We ran SevenNet-0 (machine-learned potential) on Ti4Zn3 (P6/mmm) and found that its cell volume per atom is 15.4 Å³/atom. We ran PET-OMat-S (machine-learned potential) on Ir7NiTa4 (C2/m, No. 12) (-1% equibiaxial strain in (001)) and found that its cell volume per atom is 15.1 Å³/atom.